HgZn$_{3}$Te$_{2}$S$_{2}$ (Cm, no. 8)
functional: r2SCAN
energy of mixing from HgZn3S4 and HgZn3Te4 in the Cm structure: 73.90 meV/atom